First-principles data

K2ThSnS4 [P2/m] / DFT-r2SCAN / ⟨dNN⟩ (K site, 6-fold coordination): 3.238 Å